Computed values

Task: estimate the optB88-vdW result for IrNiGe2Si2 (space group #166).
Answer: density of states within about 0.2 eV of the Fermi energy 0.314 states/eV per atom

Task: estimate the MS-PBEl result for Nb2VAu2 (space group #139).
Answer: density of states within about 0.2 eV of the Fermi energy 0.720 states/eV per atom

Task: estimate the hybrid DFT (HSE06) result for PtMo2Se2Te4 (space group P-6m2) (+1% biaxial strain in the (0001) plane).
Answer: density of states within about 0.2 eV of the Fermi energy 0.242 states/eV per atom

Q: What does DFT (PBEsol) give for Rb2CoF6 (space group #225) ([001] axis strained uniaxially by -2.4%)?
A: The density of states within about 0.2 eV of the Fermi energy is 0.895 states/eV per atom, the spin polarization P close to the Fermi level is -100 % and the largest local magnetic moment (spin contribution) is 0.776 μ_B.

Q: What does DFT (PBEsol) give for Hf5MoCo4 (space group P4/mmm)?
A: The density of states within about 0.2 eV of the Fermi energy is 0.916 states/eV per atom, the spin polarization P close to the Fermi level is 1.29 % and the largest local magnetic moment (spin contribution) is 0.643 μ_B.

Q: What does hybrid DFT (HSE06) give for TiPd7 (space group #225) (under 3 GPa)?
A: The density of states within about 0.2 eV of the Fermi energy is 0.458 states/eV per atom.

Q: What does DFT (r2SCAN) give for Nb2MnFeIr2Al2 (space group #115) ((001) biaxial strain, ε∥ = +1.5%, ε⊥ = 0)?
A: The density of states within about 0.2 eV of the Fermi energy is 0.742 states/eV per atom, the spin polarization P close to the Fermi level is 13.52 %, the largest local magnetic moment (spin contribution) is 3.531 μ_B, the elastic strain energy is 1.807 meV/atom and the direction-averaged in-plane stress σip (positive for tension) is -1.654 GPa.

Q: What does DFT (PBEsol) give for SnAu2SbBi2 (space group #8) (under 3 GPa) (remark: doubtful: the k-mesh, or the interpolation on it, may be too coarse)?
A: The density of states within about 0.2 eV of the Fermi energy is 0.345 states/eV per atom.